First-principles data

| compound | symmetry | case | method | remark | result |
|---|---|---|---|---|---|
| TiO2 (rutile) | - | (111) film strained to 25% of the lattice mismatch with MoO2, space group C2/c, ideal rutile axes with a ≤ b | DFT-PBEsol | not checked against measurements | lattice parameter a 4.625 Å; length of lattice vector b 4.625 Å; c-axis lattice constant 2.932 Å; volume per formula unit 31.36 Å³; max(abs(α − 90°), abs(β − 90°), abs(γ − 90°)) 0.8 ° |
| the gas-phase dissociative ionization e⁻ + MoCp2F2 → MoCpF2⁺ + Cp + 2 e⁻ | - | - | r2SCAN-D4//ωB97X-D3(BJ) | not checked against measurements; a ground state's spin is unsure | thermochemical threshold Eth(0 K) 9.38 eV |
| gas-phase reaction LaBr → La + Br | - | - | a collision-limit estimate on CCSD(T)//PBE0-D3(BJ) | not checked against measurements; a ground state's spin is unsure; spin-orbit coupling is treated only roughly | log10 of the upper-bound first-order rate constant (s⁻¹) in the high-pressure limit at 200 °C -32.7; log10 of the upper-bound first-order rate constant (s⁻¹) in the high-pressure limit at 300 °C -24.5; log10 of the upper-bound first-order rate constant (s⁻¹) in the high-pressure limit at 400 °C -18.7 |
| B2 RhAl | Pm-3m | (001) top surface, current along [100], single crystal with fully diffuse surfaces | r2SCAN + a Boltzmann size-effect model | not checked against measurements; its bulk resistivity comes from a calculation that missed its lab check | 295 K resistivity of a 5 nm-thick film 32.9 micro-ohm cm; 295 K resistivity of a 10 nm-thick film 19.4 micro-ohm cm; 295 K resistivity of a 20 nm-thick film 12.0 micro-ohm cm |
| HfO2:(Ta,N) in the polar Pca2₁ phase, 6.25% cation-site Ta and 3.12% anion-site N | - | zero external stress, one Hf30Ta2O62N2 SQS supercell, one domain, index 1 for the long axis and 3 for the polar axis, pointing along P relative to fluorite | r2SCAN+rVV10 | - | e33 (clamped-ion) 0.62 C m⁻²; e33^int -1.98 C m⁻²; clamped-ion elastic stiffness constant c33 462 GPa |
| a-InGaZnO4 cooled at a rate of 3 × 10¹² K/s | - | O atom (bonded to 1 In and 2 Ga; 2.55 Å from the defect) at an O vacancy holding two H (charge 0; as two H on metals; the missing O was bonded to 3 In and 1 Zn; nearest metals Zn at 1.9 Å, In at 2.2 Å, In at 2.2 Å, In at 2.3 Å and Ga at 3.1 Å) | LAK on r2SCAN geometries | such values missed their lab check; a learned potential made the glass | ¹⁷O QCC (C_Q) 5.20 MHz |
| gas-phase reaction SiMe3(CH2SiMe3) → SiMe3 + CH2SiMe3 | - | - | CCSD(T)//PBE0-D3(BJ) | - | ΔH_diss(298 K) of the bond 384.2 kJ mol⁻¹ |
| w-AlN:La with La at 16.7% of cation sites | - | (0001) layer biaxially strained by 0%, one quasi-random Al40La8N48 structure, one polar domain | DFT-PBEsol | not checked against measurements | second-order elastic constant C11 268 GPa; second-order elastic constant C12 129 GPa; second-order elastic constant C13 104 GPa; second-order elastic constant C33 284 GPa; second-order elastic constant C44 73 GPa |
| I atom transfer from adsorbed SiCl2I2 to the Si-terminated TaSi2(10-12) surface, leaving SiCl2I* | - | - | harmonic transition-state theory on RPBE//rev-vdW-DF2 | - | log10 of the reaction probability per gas-surface collision at 300 °C -10.5 |
| β-Si3N4 | P63/m | Zr on Si's site, charge -1, spin 1/2, about Cs symmetry, nucleus: N with 3 Si at 1.73 to 1.76 Å, 3.16 Å from the atom with the most spin | DD-PBE0 on HSE06 geometries | - | a_iso(¹⁴N) 23.6 MHz; axial part b of the ¹⁴N hyperfine interaction (A∥ = a_iso + 2b) 1.26 MHz; ¹⁴N NQCC -2.16 MHz; atomic spin population (Voronoi partitioning) 0.048 electrons |
| bare Ru(0001) slab | - | pentakis(dimethylamido)tantalum adsorbed on a full inhibitor layer of acetic acid (bound by AcOH → C2H3O2* + ½ H2; 7.6 per nm²), less one molecule per cell,, 1.57 nm² supercell, gas pressure 10 Pa | transition-state theory on optB88-vdW//r2SCAN+rVV10 | not checked against measurements; with estimated vibrations | log10 of the equilibrium fractional coverage by the intact molecule at 250 °C, ignoring reactions -8.9 |
| gaseous Al(OSiH3) | - | name: (siloxo)aluminium | ωB97X-D3(BJ) | - | Hirshfeld charge on Al 0.30 e; Hirshfeld charge on the siloxo ligand -0.30 e |
| intact Zn–O bond near the amorphous HfO2/amorphous InGaZnO4 interface | - | 0.4 Å into the amorphous HfO2 from interface 1, total charge 0, reaction: among the atoms of Zn-O + HF, a step that breaks Ga-O, Ga-O, Zn-O, Zn-O, O-H, Hf-O and Hf-O and forms Zn-O, O-H and Hf-O | HISS | one path at one site in one model; not checked against measurements | energy of reaction (final minus initial state) -0.37 eV |
| silicon nitride wet-etch step in which H2O cleaves the Si-N bond of the model cluster Si(NH2)3-NHSi(OH)3 in aqueous solution | - | neat H₂O, associative path, 3 added explicit H₂O | LC-ωPBE-D3(BJ)/SMD//B3LYP-D4 | this method missed its lab check; probably overstates the barrier, as another protonated group would leave first; ωB97M-V's Si-N barriers are far below those from measured etch rates | effective activation Gibbs energy at 25 °C (maximum rise above the lowest preceding minimum, reactants and off-path minima included) 61.7 kJ mol⁻¹; log10 of the Eyring rate constant per bond (s⁻¹) in pure water at 25 °C 2.0 |
| gaseous GaH2(iBu) | - | - | PBE0-D3(BJ) | - | R(Ga-H), central atom-ligand 1.560 Å; R(Ga-C), central atom-ligand 1.965 Å; intrinsic atomic orbital (IAO) charge of the central Ga atom 0.57 e; q_Bader(Ga), central atom 1.21 e |
| 4.5×10²⁰ cm⁻³ Sb-doped SiC (polytype 3C, F-43m, Si-site dopant fraction 0.926%) | - | non-SOC calculation, ordered array of neutral impurities, host at its undoped r2SCAN lattice constants | LAK on r2SCAN geometries | not checked against measurements | height of the Fermi level above the conduction band bottom in the undoped crystal with the same free-electron density and a uniform neutralising background 0.296 eV |